| formula | system | functional | remark | lower limit of the transition-state imaginary vibrational frequency [cm-1] |
|---|---|---|---|---|
| (0001) face of β-Si3N4 carrying 6.0 Si–H and 6.0 NH per nm² | etch step (*N)2(*NH)SiH + HF(g) + HF(g) → (*N)2(*NH)SiF + HF(g) + H2(g) (HF replacing H, with a second HF as the proton's relay), 1.50 nm² surface cell | r²SCAN+rVV10 | - | 759 |
| AlN(10-10) surface with one NH2 on every surface Al atom and one H on every surface N atom | etch step *Al + *NH + HF(g) + HF(g) → *Al-F + *NH-H + HF(g) (HF splitting its H-F bond over Al and NH, with a second HF as the proton's relay), 0.93 nm² surface cell | r²SCAN+rVV10 | other bonds change too; the saddle covers only a later part of the step; so low a frequency is only rough | 108 |
| H-Si(100) surface (2×1, 1 H on each dimer atom) | etch step (*Si)2(*SiH)Si• + IF5(g) → (*Si)2(*SiH)SiF + IF4(g) (the dangling bond taking F from IF5), 1.18 nm² surface cell | r²SCAN+rVV10 | so low a frequency is only rough | 120 |
| amorphous SiO2 with 1.4 × 10¹⁴ free OH groups/cm² | etch step (*O)Si(OH)3 + H2O(g) + H2O(g) → *OH + H2O(g) + Si(OH)4(g) (H2O breaking the last Si-O back bond, with a second H2O as the proton's relay; once the site has reacted with 2 H2O), reacting Si initially has O nearest neighbors at 1.62, 1.62, 1.63 and 1.64 Å and loses its bond to the one at 1.64 Å, 1.45 nm² cell | r²SCAN+rVV10 | one patch of a glass that a learned potential made; one site of one small amorphous model; the surface is metastable, as it has a lower form | 531 |